DFT results

We ran DFT-HSE06 on AgCd₂IO₆ (space group R3, No. 146) and found that its theoretical electronic band gap is 1.46 eV.
We ran r²SCAN+rVV10 on CaN₂Cl₂ (space group C2/m, No. 12) and found that its m* of holes at 3° from the a-axis is 4.5 m0, its b-axis hole effective mass is 5.1 m0 and its effective mass of holes at 3° to the ab-plane normal is 31 m0.